According to PBE0-D3(BJ)/SMD//B3LYP-D4, the water-induced splitting of the Si–N linkage of Si(NH2)F2-NH2 (a molecular model of silicon nitride) in aqueous media (3 further explicit waters, in pure water, associative path) (remark: this method missed its lab check) has a ΔG(separated reactants → reactant complex) at 25 °C of 17.8 kJ/mol, a G(first intermediate, adduct) − G(separated reactants) at 25 °C of 29.4 kJ/mol, a relative Gibbs energy of the adduct INT2 (25 °C, separated reactants as zero) of 34.5 kJ/mol, a free energy of adduct intermediate IM3 with respect to the isolated reactants at 25 °C of -33.5 kJ/mol, a Gibbs free energy change at 25 °C on going from the separated reactants to transition state 4 (breaking of the Si-N bond) of -10.9 kJ/mol and a G_rel of the product complex (25 °C, reference: infinitely separated reactants) of -72.8 kJ/mol. At the r2SCAN+rVV10 level, the reaction [C5H4N]* + Ru(tmm)(CO)3 → [C5H4N]Ru(tmm)(CO)2* + CO (Ru(tmm)(CO)3 = tricarbonyl(trimethylenemethane)ruthenium) at a full inhibitor layer of pyridine (bound by pyridine → C5H4N* + ½ H2; 4.7 per nm²), less one molecule per cell, on clean tungsten (110) surface (1.48 nm² cell) (remark: not checked against measurements; a structure isn't fully relaxed; from a constrained structure, not a true saddle; the true top may be higher) shows an apparent barrier (transition state vs. separated reactants) of 0.43 eV and a reaction barrier from the adsorbed state of 1.28 eV. According to B2GP-PLYP-D3(BJ)//ωB97X-D3(BJ), gaseous MgBr2 (name: magnesium dibromide) has a vertical IP of 10.57 eV. At the B2GP-PLYP-D3(BJ)//ωB97X-D3(BJ) level, the gas-phase dissociative ionization e⁻ + TiCl3(StBu) → TiCl2(StBu) + Cl⁺ + 2 e⁻ (remark: not checked against measurements) shows a thermochemical threshold Eth(0 K) of 17.10 eV. According to DFT (r2SCAN), O vacancy in the vicinity of the a-InGaZnO4/a-Al2O3 interface (5.1 Å into the amorphous Al2O3 from interface 2, at a site bonded to 3 Al) (remark: one site in one model; one charge is only metastable; includes a wider rearrangement of the stack; not converged with the cell's size; a lower structure may be missing; the same calculation in HSE06 missed its lab check) has an Et − Ev (+2/+1), a-InGaZnO4 of 4.04 eV and an Et − Ev (+2/0), a-InGaZnO4 of 3.17 eV. According to rev-vdW-DF2, the formation of TaF2* and an adsorbed nitrogen atom from TaNF2* on nitrogen-terminated ε-TaN(10-11) (remark: the saddle has no imaginary mode on a rigid slab) has a r(Ta···N) of the scissile bond in the transition structure of 3.35 Å, a Bader charge on the adsorbate in the transition state (net) of -0.92 e and a ZPE difference between transition state and initial state of -0.03 eV. According to HSE06-D3(BJ)//r2SCAN+rVV10, the etch step (*N)2(*NH)Si(OH) + H2O(g) → (*N)2Si(OH)2···*NH2 (H2O adding across the Si-N back bond (to *NH)) on β-Si3N4(0001) slab capped with 6.0 NH2/nm² and 6.0 NH/nm² (1.50 nm² cell) (remark: not checked against measurements) has an adsorption energy E_ads before reaction (negative = exothermic) of -0.53 eV and a ΔE (separated reactants → product) of 1.08 eV. According to HSE06 on r2SCAN geometries, an In atom (bonded to 5 O; to 6 O without the defect; 2.42 Å from the defect) at an O vacancy (charge +2; the missing O was bonded to 1 In, 1 Ga and 2 Zn; nearest metals Zn at 2.2 Å, Zn at 2.4 Å, In at 2.4 Å, Ga at 3.0 Å and In at 3.6 Å) in amorphous InGaZnO4 (a-InGaZnO4) (remark: such values missed their lab check, which had only other elements; a learned potential made the glass; includes a lasting rearrangement of the glass) has a ¹¹⁵In nuclear quadrupole coupling constant (C_Q) of -241 MHz.